Computed values

Calculations on a Hf atom (bonded to 5 O at 1.90 to 2.31 Å; 2.3 Å from the defect's centre; 3.0 Å into the monoclinic HfO2(010) from the electrode's outer plane) at an O vacancy (2.0 Å into the monoclinic HfO2(010) from the electrode's outer plane) in a stack of monoclinic HfO2(010) between TiN(001) electrodes with 3.7 more O per nm² with PBEsol ΔSCF on r2SCAN geometries (remark: atoms' shifts narrowly missed their lab check; one small model of the interface; a lower structure may be missing; a final state screened by an electron from the metal, up to 1 eV under the poorly screened one; the oxide's binding energies are probably too high) yield a difference of the Hf 4f binding energy from that of gaseous HfF4 (the solid's counted from the Fermi level, and the gas's from the vacuum level) of -8.59 eV.